ScPd2ZnGa2 (space group P-3m1) by DFT-PBEsol → ΔEf -0.65 eV/atom
K3AuI2 (space group I4/mmm) by r²SCAN-L → ΔEf -1.28 eV/atom
half-Heusler LiCdAs (space group F-43m) by DFT-PBEsol → ΔEf -0.47 eV/atom
cubic Zr₈CN (space group Fm3̄m, #225) by DFT-r2SCAN → ΔEf -0.57 eV/atom